Calculated properties

- the reaction SiH3Cl* → SiH3* + Cl* on Ni-terminated δ-Ni2Si(100) (axes b < a < c) precovered with 2.9 PF3 per nm², 1.05 nm² cell: rev-vdW-DF2 (remark: this method missed its lab check on clean surfaces' barriers; the layer rearranges into a higher form than its reference, and a lower one may exist; the barrier may be too high, as the path starts above the reactants' lowest state) reverse activation barrier from the separately adsorbed products 1.06 eV
- low-density amorphous InGaZnO₄ (5.24 g/cm³), O atom (neighbours Ga at 1.89 Å (which has 4 O), In at 2.06 Å (4 O), In at 2.22 Å (6 O)), defect-free, quenched sample 1, 1 eV broadening, energy scale calibrated to ZnO's measured peak: r²SCAN with a full core hole (remark: not checked against measurements; a learned potential made the glass) peak cross-section of the O K-edge absorption (1st of 3 peaks) 1.07 Mb, peak cross-section of the O K-edge absorption (2nd of 3 peaks) 0.68 Mb, peak cross-section of the O K-edge absorption (3rd of 3 peaks) 0.68 Mb
- clean silicon (001) 2×1 surface under an equibiaxial in-plane strain of +1.5%, reaction Sb (adatom) + Si (top layer) → Sb (top layer) + Si (adatom) (an adatom's exchange into the top layer), 2.44 nm² cell: rev-vdW-DF2//r²SCAN+rVV10 (remark: not checked against measurements; a bare dimer is flat rather than buckled in some state; on this stretched face a flat dimer may be lower) reaction energy 0.06 eV
- α-cristobalite SiO₂(101) with a single-silanol surface concentration of 4.9 × 10¹⁴ cm⁻², reaction Zr-O-H* + Zr(NMe2)4 → Zr-O-Zr(NMe2)3* + HNMe2 (next cycle's ligand exchange; following O-H* + ZrCl4 → O-ZrCl3* + HCl and then O-ZrCl3* + H2O → O-ZrCl2(OH)* + HCl and then O-ZrCl2(OH)* + H2O → O-ZrCl(OH)2* + HCl and then O-ZrCl(OH)2* + H2O → O-Zr(OH)3* + HCl; the grafted Zr is bonded to one O and one OH of the surface), 1.63 nm² cell: r²SCAN+rVV10 length of the new Zr-O bond in the product 2.42 Å
- surface dissociation step RuF₄* + * → RuF₃* + F* on Al/Ru-terminated RuAl(110): r²SCAN+rVV10//rev-vdW-DF2 (remark: the same calculation in rev-vdW-DF2 missed its lab check; the energy of spin polarization is rev-vdW-DF2's; the slab's lower magnetic state isn't used) activation barrier from the adsorbed reactant 0.41 eV
- non-crystalline In–Ga–Zn oxide with [In]:[Ga]:[Zn] = 1:3:6, In atom (bonded to 5 O; 3.08 Å from the defect) at an O vacancy (charge +2; the missing O was bonded to 1 In and 3 Zn; nearest metals Zn at 2.2 Å, Zn at 2.2 Å, Zn at 2.3 Å, In at 2.4 Å and Zn at 3.0 Å): HSE06 on r²SCAN geometries (remark: such values missed their lab check, which had only other elements; a learned potential made the glass; includes a lasting rearrangement of the glass) quadrupole coupling C_Q of ¹¹⁵In -387 MHz
- Hf1 O2, oxygen recoil atom, monoclinic baddeleyite structure, axes a < b < c, β = 99°, bonded to 3 Hf, 192-atom cell at 0 K, kicked about 3° off [-100], 59° from pointing at a bonded neighbour, on a line that passes 1.0 Å from the Hf atom 3.4 Å ahead: r²SCAN molecular dynamics farthest excursion of the struck atom (after a recoil of 11.9 eV) 1.66 Å, farthest excursion of the struck atom (after a recoil of 14.3 eV) 1.78 Å, farthest excursion of the struck atom (after a recoil of 17.2 eV) 1.90 Å, farthest excursion of the struck atom (after a recoil of 20.6 eV) 2.02 Å, farthest excursion of the struck atom (after a recoil of 24.8 eV) 2.14 Å, farthest excursion of the struck atom (after a recoil of 29.7 eV) 2.33 Å
- the reaction Rh(cyclo[CCH2CH2CHCHCH2CH2CH])(acac)* → Rh(acac)* + cyclo[CCH2CH2CHCHCH2CH2CH]* on Rh(211), acac: acetylacetonate: harmonic transition-state theory on r²SCAN+rVV10//rev-vdW-DF2 (remark: the same calculation in rev-vdW-DF2 missed its lab check on barriers; an adsorbate's ring lies on the surface, and has nearly left its metal; the slab's lower magnetic state isn't used) log10 of the forward rate constant in s⁻¹ (200 °C) 11.7, log10 of the forward rate constant in s⁻¹ (300 °C) 11.9, log10 of the forward rate constant in s⁻¹ (400 °C) 12.0
- a shorted capacitor of polar (Pca21) Hf0.5Zr0.5O2 (001) between O-ended RuO2(100) electrodes, 8 cation planes thick, ordered alloy, rutile RuO2 strained to fit the film, abrupt single-domain model, polarization counted from cubic fluorite, with 1/2 N added for each outermost cation at its top interface, polarized away from the top interface: PBEsol on r²SCAN+rVV10 geometries (remark: not checked against measurements; sensitive to spin; sensitive to spin in the reference capacitor; the reference film became distorted at an interface) shift of the top interface's electron barrier from the stoichiometric interface's -0.29 eV
- the transition state for diffusion of O into the TiN(100) surface, 1.4 O atoms/nm², between its most stable site on the surface and that up to 2.15 Å deep: rev-vdW-DF2 vibrational frequency of O in the fixed host (lower of two modes across the path) 396 cm⁻¹, vibrational frequency of O in the fixed host (higher of two modes across the path) 542 cm⁻¹
- surface step Ir(cyclo[CH₂CH₂CHCHCH₂CHCHCH])(C5H4Et)* → Ir(C5H4Et)* + cyclo[CH₂CH₂CHCHCH₂CHCHCH]* on Ir(100): harmonic transition-state theory on RPBE//rev-vdW-DF2 (remark: an adsorbate's ring lies on the surface, and has nearly left its metal; DFT didn't follow the whole path) log10 of the forward rate constant in s⁻¹ (200 °C) -0.1, log10 of the forward rate constant in s⁻¹ (300 °C) 2.3, log10 of the forward rate constant in s⁻¹ (400 °C) 3.9
- cubic La₂O₃ (#206), substitutional Si on the O site (Si_O): r²SCAN with HSE06 band edges (remark: r2SCAN misplaces the host's 4f levels; an unsure finite-size correction; the host's gap may be too narrow) transition level above valence band (+5/+4) 2.91 eV, transition level below conduction band (+5/+4) 2.02 eV
- amorphous In-Ga-Zn oxide (In:Ga:Zn = 2:3:1), Ga atom (bonded to 4 O; 3.96 Å from the defect) at interstitial H (charge -1; as a hydroxyl; nearest metals Ga at 2.6 Å, Ga at 2.6 Å, Ga at 2.8 Å, Ga at 3.4 Å and Zn at 3.4 Å): r²SCAN (remark: such values missed their lab check; a learned potential made the glass; it may ionize in a larger cell; metals trap two of the electrons, and in HSE06 such forms are almost never as stable as charge +1) quadrupole coupling C_Q of ⁷¹Ga 17.2 MHz, field-gradient asymmetry η 0.59
- isolated Ti adatom on clean wurtzite ZnO(101̄0): r²SCAN+rVV10 (remark: the adatom is metastable, as it's lower once it enters or rearranges the surface; may depend on the cell and k-mesh) distance to the nearest O atom (at its lowest site) 1.77 Å, height above the clean surface's outermost atom (at its lowest site) 1.25 Å, Bader charge (at its lowest site) 1.36 e, magnitude of its Hirshfeld spin moment (at its lowest site) 1.09 μB
- As1 Ga1, substitutional W on the Ga site (W_Ga), charge 0, spin 1/2, about D2d symmetry, nucleus: As with 4 Ga at 2.45 to 2.46 Å, 4.71 Å from the atom with the most spin, mean of 8 alike: HSE06 (remark: the ground state is unsure; the isotropic part lacks core polarization; in a test radical the isotropic part was over 25% off the all-electron value) principal ⁷⁵As hyperfine value (smallest in size) -0.15 MHz, principal ⁷⁵As hyperfine value (middle in size) -0.26 MHz, principal ⁷⁵As hyperfine value (largest in size) 2.80 MHz
- first-order saddle point on the gas-phase ligand-exchange pathway from SnH₂(CH₃)₂ + SiH₄ to SnH₃(CH₃) + SiH₃CH₃, singlet path: ωB97X-D3(BJ) Sn-C distance (breaking bond) 2.53 Å, Sn-C Mayer bond order (breaking bond) 0.39, Si-H distance (breaking bond) 1.59 Å, Si-H Mayer bond order (breaking bond) 0.56, Sn-H distance (forming bond) 1.91 Å, Sn-H Mayer bond order (forming bond) 0.34
- Sb atom dissolved interstitially in amorphous Ru₅₀Ta₅₀, relaxed from the largest voids, mean over sites: RPBE on r²SCAN geometries (remark: the same calculation in r2SCAN missed its lab check; a learned potential made the glass; single hops understate the barrier to diffusion) barrier of the easiest single hop 1.50 eV
- a-Ga-Zn-O (cation ratio Ga:Zn = 1:5), O atom (bonded to 1 Ga and 3 Zn; 3.14 Å from the defect) at interstitial H (charge -1; as a hydroxyl; nearest metals Ga at 2.4 Å, Zn at 2.4 Å, Zn at 2.8 Å, Zn at 3.0 Å and Zn at 3.1 Å): r²SCAN (remark: not checked against measurements; a learned potential made the glass; metals trap two of the electrons, and in HSE06 such forms are almost never as stable as charge +1; includes a lasting rearrangement of the glass; without the cell's charged background, about 0.2 eV higher per unit of positive charge; with the core hole its sign may differ) initial-state O 1s binding-energy shift (relative to its element's mean in the defect-free film) 0.51 eV, initial-state O 1s binding-energy shift (relative to the same atom without the defect) -0.05 eV
- clean AlN(11-20), neutral Sn atom on Al's site, 1.07 nm² cell: r²SCAN+rVV10 (remark: the reference has a trapped carrier, so it depends on that one's depth) change in the cell's outward dipole (with Sn in the top atomic layer, from the slab with Sn in the fifth atomic layer) 0.83 e Å, change in the cell's outward dipole (with Sn in the second atomic layer, from the slab with Sn in the fifth atomic layer) 0.56 e Å, change in the cell's outward dipole (with Sn in the third atomic layer, from the slab with Sn in the fifth atomic layer) 0.38 e Å, change in the cell's outward dipole (with Sn in the fourth atomic layer, from the slab with Sn in the fifth atomic layer) 0.18 e Å
- hydroxylated α-Al2O3(0001), with 15.3 bridging OH per nm², reaction O-H* + SiHMe3 → O-SiMe3* + H2 (first ligand exchange), 1.37 nm² cell: transition-state theory on rev-vdW-DF2//r²SCAN+rVV10 (remark: r2SCAN+rVV10 missed its lab check on barriers) log10 of the rate constant of crossing the barrier in s⁻¹ (from the adsorbed state, 100 °C) -7.3, log10 of the rate constant of crossing the barrier in s⁻¹ (from the adsorbed state, 200 °C) -3.0, log10 of the rate constant of crossing the barrier in s⁻¹ (from the adsorbed state, 300 °C) -0.2, log10 of the rate constant of crossing the barrier in s⁻¹ (from the adsorbed state, 400 °C) 1.7
- aqueous conversion of [Ba(HO2)(OH)(H2O)6] (distorted square antiprismatic, singlet, ligand bound by 1 OH, protonated at coordinated O) to [Ba(HO2)(OH)(H2O)4] (capped trigonal prismatic, singlet, ligand bound by 1 O and 1 OH, protonated at coordinated O), balanced by liquid water; ligand, in any protonation state: peroxide: PBE0-D3(BJ)/SMD//B3LYP-D4 with no outer waters (remark: not checked against measurements) standard Gibbs energy change at 25 °C -4.1 kJ/mol
- YCl₃ + Al(N(CH₃)₂)3 → Y(N(CH₃)₂)Cl₂ + Al(N(CH₃)₂)2Cl (ligand exchange, gas phase): collision-limit rate theory on PBE0-D3(BJ)//ωB97X-D3(BJ) (remark: not checked against measurements; no saddle was found, and the real rate may be far lower; the pair may be trapped as a complex) log10 of an upper bound on the rate constant in cm³ molecule⁻¹ s⁻¹ (100 °C, high-pressure limit) -11.3, log10 of an upper bound on the rate constant in cm³ molecule⁻¹ s⁻¹ (200 °C, high-pressure limit) -10.7, log10 of an upper bound on the rate constant in cm³ molecule⁻¹ s⁻¹ (300 °C, high-pressure limit) -10.3, log10 of an upper bound on the rate constant in cm³ molecule⁻¹ s⁻¹ (400 °C, high-pressure limit) -10.0
- Zn-doped γ-InSe (space group R3m), 3.12% Zn on the In sublattice, 5.3×10²⁰ cm⁻³, bulk layered crystal, periodic array of neutral dopants, site beside 3 Se and 1 In (in its layer's lower half, along z), at the undoped r2SCAN+rVV10 lattice, site symmetry 3m, no spin-orbit coupling: TASK on r²SCAN+rVV10 geometries (remark: not checked against measurements; another form is close in energy, and other methods may prefer it) Fermi level below the valence band edge 0.294 eV, Fermi level below the conduction band edge 1.750 eV
- baddeleyite (ZrO₂), Ga-Ta pair (Ga_Zr–Ta_Zr), charge -1, spin 1/2, about C1 symmetry, nucleus: Zr with 7 O at 2.06 to 2.33 Å, 3.27 Å from the atom with the most spin: HSE06 net spin on the atom (in its Voronoi cell) 0.056 electrons, net s spin on the atom (in its PAW sphere) 0.003 electrons, net d spin on the atom (in its PAW sphere) 0.039 electrons
- Ga1 N1, As-N pair (As_N–Nᵢ), net spin 0 μB at charge +3 and 1 μB at charge +2: HSE06 (remark: it has rearranged away from the named sites; one charge is never the lowest (negative U); from an extrapolated curve; such values missed their lab check) relaxation energy (charge +2, from the geometry of charge +3) 1.79 eV
- Al1 Sb1 (#216), substitutional Ge on the Al site at the Al-core 30° Shockley partial, Burgers vector 1/6⟨112⟩, line along ⟨110⟩, glide plane (111), core structure: glide set, with its core atoms paired along the line, one defect per 17.5 Å of line: r²SCAN (remark: not checked against measurements) transition level above the bulk valence band (+1/0, in the bulk) 0.94 eV, transition level above the bulk valence band (0/-1, in the bulk) 1.29 eV
- homogeneous gas-phase protolytic reaction between TaCl₄I and HI producing TaCl₃I₂ and HCl: PBE0-D3(BJ)//ωB97X-D3(BJ) (remark: the same calculation in ωB97M-V missed its lab check on transition metals' reaction enthalpies) reaction enthalpy at 298 K 9.5 kJ/mol
- initially bare Au(100), after adsorbing 23.8 F per nm², 1.34 nm² cell: r²SCAN+rVV10 (remark: a rebuilt layer, which a real surface needn't reach; from a provisional projection) mean ICOHP of the intact back bonds to Au before the modification (surface Au bonded to 1 F of the added atoms) -0.67 eV, mean ICOHP of the intact back bonds to Au after the modification (surface Au bonded to 1 F of the added atoms) -0.70 eV
- H₂* → 2 H* on the (111) facet of CoSi₂, Si-terminated and precovered with 9.9 Cl per nm², 1.12 nm² cell: r²SCAN+rVV10//rev-vdW-DF2 (remark: the same calculation in rev-vdW-DF2 missed its lab check on clean surfaces' barriers; the surface itself rearranges; the layer rearranges into a lower form than its reference; the layer has a lower arrangement that the search missed; the barrier may be too high, as the path starts above the reactants' lowest state; counts from the reactant's rearranged layer; the top may be too high, as its layer is in a higher form than the reactant's; may include a further rebuilding of the surface; DFT didn't follow the whole path) activation barrier from the adsorbed reactant 1.63 eV
- beta-Ga₂O₃, substitutional Be on the Ga site (Be_Ga), charge 0, spin 1/2, on the Ga site with 4 O at a mean 1.84 Å, about Cs symmetry, nucleus: Be with 3 O at 1.60 to 1.65 Å, part of the defect, 1.98 Å from the atom with the most spin: HSE06 principal ⁹Be hyperfine value (smallest in size) 0.04 MHz, principal ⁹Be hyperfine value (middle in size) 3.07 MHz, principal ⁹Be hyperfine value (largest in size) 3.11 MHz
- the product complex of the gas-phase ligand exchange RuOF4 + GeH4 → RuH(O)F3 + GeH3F, singlet: ωB97X-V Ge-F distance (bond that the reaction forms) 1.79 Å, Ge-F Mayer bond order (bond that the reaction forms) 0.73
- Ru(0001), with a quarter layer of O in hcp hollows (2×2), C atom (bonded to O and Cr, and to 3 Ru of the surface; one of 3 alike) of intact adsorbed Cr(CO)6, coverage 0.99 per nm²: r²SCAN ΔSCF on r²SCAN+rVV10 geometries (remark: its lab check passed, but had no case like this; at best metastable, as a reacted form is lower) core-level C 1s binding energy (from the Fermi level, calibrated to one measured line) 285.37 eV